DFT results

Q: What does HSE give for a neutral vacant cobalt site in Co₃Ni (P6₃/mmc) (24-atom simulation cell, Co-rich chemical potentials) (remark: doubtful: it includes the strain energy of another functional's geometry)?
A: The formation enthalpy is 0.5 eV.

Task: estimate the rMS-RPBEl result for a ruthenium dopant on an aluminum site (site 2 of 2) in D022 vanadium trialuminide (I4/mmm) (substitution level 1/27).
Answer: mean density of states in a window of roughly ±0.4 eV centred on E_F 0.492 states/eV per atom

Q: What does rVV10 give for the (100) face of Zr₂CoNi (P2₁/m) (9.8 Å thin film)?
A: The mean density of states in a window of roughly ±0.2 eV centred on E_F is 0.936 states/eV per atom.

Task: estimate the r2SCAN+SOC result for a copper dopant on a rhodium site (8-fold site) in Sc₃Rh₄Ga (R3̄m) (substitution level 1/16).
Answer: ΔE_sub 1.8 eV

Task: estimate the MACE-MPA-0 (machine-learned potential) result for a neutral vacant silicon site in Zn₂GeSiN₄ (I4̄2m) (40-atom simulation cell, with respect to the elemental phases).
Answer: formation enthalpy 9.3 eV

Q: What does mBEEF give for Mo₇Cr (R3̄m)?
A: The mean density of states in a window of roughly ±0.4 eV centred on E_F is 0.659 states/eV per atom.

Q: What does r²SCAN give for a neutral In vacancy in CoNiInSb (Pmma) (32-atom cell, from the pure elements)?
A: The formation enthalpy is 2.3 eV.

Q: What does GGA-PBEsol give for the (101̄0) face of CaTaN₂ (R3̄m) (5.4 Å thin film)?
A: The γ_surf is 2.2 J/m².

Task: estimate the r2SCAN+D3(BJ) result for the (010) face of laurionite-type SrHOI (6.3 Å thin film).
Answer: γ_surf 0.6 J/m²

Q: What does HSE give for LiAuP₂ (C2/m)?
A: The computed bandgap is 0.8 eV.

Q: What does r²SCAN give for Y₆TaO₁₂ (R3̄)?
A: The ΔE_f is -3.7 eV/atom.

Task: estimate the r²SCAN result for Co₅NiAl₂ (Amm2).
Answer: magnetic moment per atom 0.9 μB/atom

Q: What does HSE give for a lutetium dopant on a strontium site (site 2 of 2) in alpha-strontium metasilicate (substitution level 1/6)?
A: The computed widest gap in the density of states around E_F is 5.977 eV and the computed energy of the lowest unoccupied state relative to the highest occupied state is 0.000 eV.

Task: estimate the GGA-PBEsol result for a neutral vacant tellurium site (6-fold site) in a sheet of ScTe₃ (32-atom simulation cell, Sc-rich chemical potentials) (remark: doubtful).
Answer: formation enthalpy -0.7 eV

Task: estimate the r2SCAN+D3(BJ) result for a germanium dopant on a phosphorus site in MgP₂H₁₀O₁₀ (P1̄) (substitution level 1/4).
Answer: computed widest gap in the density of states around E_F 4.357 eV and computed energy of the lowest unoccupied state relative to the highest occupied state 0.951 eV

Task: estimate the N12 result for a manganese dopant on a ruthenium site in LaYRu₄ (F4̄3m) (substitution level 1/16) (remark: doubtful: it includes the strain energy of another functional's geometry).
Answer: ΔE_sub 0.0 eV

Task: estimate the r²SCAN result for a bismuth dopant on a germanium site in MnGe₂ (I4/mcm) (substitution level 1/16).
Answer: mean density of states in a window of roughly ±0.4 eV centred on E_F 0.450 states/eV per atom, spin polarization near the Fermi level -19.55 %, net μ_spin per cell 15.79 μ_B and max. atomic spin moment m_s 2.340 μ_B

Q: What does HISS give for In₅GaAs₂Sb₄ (C2)?
A: The computed bandgap is 0.4 eV.

Q: What does r²SCAN give for the (110) face of C1b MnRhSb (10.6 Å thin film)?
A: The WF is 4.4 eV.

Q: What does HSE give for a slab model of the (001) surface of LaRuIn₄ (approximately 15 Å thick, indexed in the unit cell of the ordered structure) (remark: doubtful: the average over energy may be far from the value at the Fermi level itself, and can even change the other way)?
A: The mean density of states in a window of roughly ±0.2 eV centred on E_F is 0.368 states/eV per atom.

Q: What does GGA-PBEsol give for CuAgGa₂Se₄ (I4̄)?
A: The B_0 is 65 GPa.

Q: What does MACE-MPA-0 (machine-learned potential) give for LaIrRhAs₂ (P4/nmm)?
A: The atomic volume is 19 A^3/atom.

Task: estimate the r²SCAN result for Cu3VSSe3 (R3m).
Answer: elastic stiffness coefficient c33 66.84 GPa, elastic stiffness coefficient c44 27.65 GPa, polycrystalline Poisson's ratio ν (Hill average) 0.251, speed of sound (longitudinal, polycrystalline) 3.862 km/s, speed of sound (shear waves, polycrystal) 2.225 km/s and Debye temperature from elastic wave velocities 266.1 K

Q: What does r2SCAN+SOC give for the (11-20) surface of GaSb (R-3m) (8.7 Å film) (remark: doubtful: it includes the strain energy of another functional's geometry)?
A: The γ_surf is 0.6 J/m².

Task: estimate the MACE-MPA-0 (machine-learned potential) result for CaMnNiP₂ (I4̄m2).
Answer: Hill-averaged shear modulus G_H 60.57 GPa, Young's modulus E in the Hill approximation 146.9 GPa, elastic stiffness coefficient c11 205.4 GPa, elastic stiffness coefficient c12 34.00 GPa, elastic stiffness coefficient c13 59.43 GPa and elastic stiffness coefficient c33 91.59 GPa

Q: What does GGA-PBEsol give for a neutral hydrogen interstitial in TiMnPd₁₄ (P4/mmm) (supercell of 32 atoms)?
A: The mean density of states in a window of roughly ±0.4 eV centred on E_F is 1.024 states/eV per atom, the spin polarization near the Fermi level is 0.47 %, the net μ_spin per cell is 9.123 μ_B and the max. atomic spin moment m_s is 3.833 μ_B.

Q: What does HISS give for the (100) face of AuAg₂In (I4̄m2) (4.2 Å thin film)?
A: The WF is 4.3 eV.

Q: What does DFT-LDA give for the (100) face of RhPd₃ (I4/mmm) (7.7 Å thin film)?
A: The WF is 5.4 eV.

Q: What does r²SCAN give for MgLaSn (I4/mmm)?
A: The a-axis length is 4.581 Å, the lattice constant c is 16.58 Å, the theoretical density is 5.383 g cm⁻³, the average distance from each atom to its closest neighbor is 3.189 Å and the closest atom–atom distance is 3.138 Å.

Q: What does r²SCAN give for a nitrogen dopant on an oxygen site (next to 2 Mn and 1 Pd) in a sheet of MnPdO₄ (substitution level 1/24) (remark: not the ground state; doubtful)?
A: The net μ_spin per cell is 17 μ_B and the max. atomic spin moment m_s is 2.718 μ_B.

Task: estimate the PET-OMat-S (machine-learned potential) result for YPt₂Ge (P6₃/mmc).
Answer: Hill-averaged shear modulus G_H 44.74 GPa, Young's modulus E in the Hill approximation 121.0 GPa, elastic stiffness coefficient c11 204.0 GPa, elastic stiffness coefficient c12 145.8 GPa, elastic stiffness coefficient c13 82.16 GPa and elastic stiffness coefficient c33 205.7 GPa

Task: estimate the GGA-PBEsol result for the (100) face of La₂Ni₂In (P4/mbm) (7.5 Å thin film).
Answer: mean density of states in a window of roughly ±0.2 eV centred on E_F 0.730 states/eV per atom